Simulation summary

We ran r2SCAN + spin-orbit coupling on ordered Rb2Se0.8S0.2 (I4/m) and found that its valence-band spin splitting is 0.00 meV, its coefficient α of the SOC-induced valence-band spin splitting is 0.00 eV Å, its CB spin splitting is 0.00 meV and its coefficient α of the linear-in-k spin splitting in the conduction band is 0.00 eV Å.

We ran r2SCAN+U on NiPd2F8 (C2/m) and found that its E_f is -1.64 eV per atom.

When InTi4SbN2 (P-6m2) is calculated with r²SCAN, the CIELAB lightness L* is 78, the colour parameter a* is -1, the b* is 2 and the chroma C* is 2.

When LuAgCs2Cl6 (Fm-3m) is calculated with r2SCAN+rVV10, the occupied Lu 4f band center relative to the valence band maximum is -3.49 eV, the Cl 3p PDOS per atom integrated over occupied states is 5.6 and the occupied Cl 3p band center relative to the valence band maximum is -2.27 eV.

When Sc4ZrAl5 (P4/mmm) is calculated with r²SCAN, the resistivity–mean free path product along the worst axis is 36.8 ×10⁻¹⁶ Ω m².

We ran r²SCAN on AlGaIrRu (F-43m) and found that its real part of the relative permittivity at 633 nm is 4.8 and its imaginary part of the dielectric constant at a wavelength of 633 nm is 6.8.

When Ti6CTe (R-3m) is calculated with r²SCAN, the small-sphere absorption in water over the 400–700 nm range is 14 μm²/μm³ and the small-sphere absorption in water over the 700–1350 nm range is 4.4 μm²/μm³.

When Au3Ca7 (Pbca) is calculated with r²SCAN, the average QTAIM charge of Ca is 1.17 e and the average QTAIM charge of Au is -2.72 e.

We ran r²SCAN on AuPtY (I4mm) and found that its mean Y Bader volume is 13.7 Å^3, its mean Pt Bader volume is 23.7 Å^3 and its mean Au Bader volume is 22.9 Å^3.

When CuLa4LiO8 (Cmmm) is calculated with HSE, the theoretical band gap Eg is 2.64 eV.

We ran r2SCAN+rVV10 on PuAc2Na3Se6 (C2/m) and found that its net magnetic moment μ is 0.42 μB per atom.

When C5H5Cl2CuNO (P21/c) is calculated with r2SCAN+rVV10, the C11 is 35.4 GPa, the C12 is 11.0 GPa, the C13 is 12.9 GPa, the C22 is 26.1 GPa, the C23 is 7.4 GPa and the C33 is 15.3 GPa.

When recoil-free γ-ray resonance absorption by iridium-193 in Sn2PtIrMg4 (P-6m2) is calculated with r²SCAN, the Ir isomer shift relative to Ir metal is -0.06 mm/s.

When Au9Sn (C2/m) is calculated with r²SCAN, the CIELAB lightness L* is 86, the colour parameter a* is 7, the b* is 11 and the chroma C* is 13.

When Sr2Ni3AuSb4 (P-4m2) is calculated with r²SCAN, the mean Sr Bader volume is 18.7 Å^3, the mean Ni Bader volume is 16.5 Å^3, the mean Au Bader volume is 24.5 Å^3 and the mean Sb Bader volume is 26.5 Å^3.

We ran r²SCAN on AlCoPa (P-62m) and found that its intraband plasma frequency is 2.39 eV, its square root of the mean-square Fermi velocity is 2.59 ×10⁵ m/s, its product of electrical resistivity ρ and carrier mean free path λ is 25.8 ×10⁻¹⁶ Ω m², its minimum plasma frequency is 1.98 eV, its largest principal plasma frequency is 3.06 eV and its resistivity–mean free path product along the best axis is 15.3 ×10⁻¹⁶ Ω m².